First-principles data

Sr<sub>4</sub>Zn [I4/mmm] by DFT (r2SCAN) → nearest-neighbour Sr–Zn distance 3.40 Å, shortest Sr–Sr distance 3.71 Å
Al<sub>4</sub>CuZr<sub>2</sub> [Cmcm] by DFT (r2SCAN) → nearest-neighbour Cu–Al distance 2.45 Å, shortest Al–Al distance 2.59 Å, nearest-neighbour Zr–Cu distance 2.87 Å
CaLaO<sub>6</sub>Ti<sub>2</sub> [P2] by r2SCAN+U → nearest-neighbour Ti–O distance 1.95 Å, nearest-neighbour Ca–O distance 2.37 Å, nearest-neighbour La–O distance 2.38 Å
AuF<sub>6</sub>Hf [I4/mmm] by DFT (r2SCAN) → nearest-neighbour Hf–F distance 1.98 Å, nearest-neighbour Au–F distance 2.08 Å
Fe<sub>9</sub>Ga<sub>8</sub>Sc<sub>2</sub> [R-3m] by DFT (r2SCAN) → shortest Fe–Fe distance 2.48 Å, nearest-neighbour Fe–Ga distance 2.52 Å, nearest-neighbour Sc–Ga distance 2.91 Å
Mg<sub>2</sub>Rh<sub>3</sub>Zr<sub>3</sub> [P6<sub>3</sub>/mcm] by DFT (r2SCAN) → nearest-neighbour Zr–Rh distance 2.69 Å, shortest Mg–Mg distance 2.72 Å
Co<sub>2</sub>Si<sub>2</sub>Y [I4/mmm] by DFT (r2SCAN) → nearest-neighbour Co–Si distance 2.25 Å, nearest-neighbour Y–Si distance 3.00 Å
Au [I4/mmm] by DFT (r2SCAN) → shortest Au–Au distance 2.87 Å
BaPdZn<sub>2</sub> [R3m] by DFT (r2SCAN) → nearest-neighbour Pd–Zn distance 2.58 Å, shortest Zn–Zn distance 2.63 Å, nearest-neighbour Ba–Pd distance 3.20 Å
Ti2Pd2Cu2InGa [P-4m2] by DFT (r2SCAN) → nearest-neighbour Pd–Ga distance 2.63 Å, nearest-neighbour Ti–Cu distance 2.63 Å, nearest-neighbour Ti–Pd distance 2.63 Å, nearest-neighbour Cu–In distance 2.75 Å
S<sub>6</sub>Tl<sub>3</sub>TmY<sub>2</sub> [C2/m] by r2SCAN+rVV10 → nearest-neighbour Tm–S distance 2.71 Å, nearest-neighbour Y–S distance 2.74 Å, nearest-neighbour Tl–S distance 3.20 Å
TiNi4Cu [F-43m] by DFT (r2SCAN) → shortest Ni–Ni distance 2.30 Å, nearest-neighbour Ni–Cu distance 2.71 Å, nearest-neighbour Ti–Ni distance 2.71 Å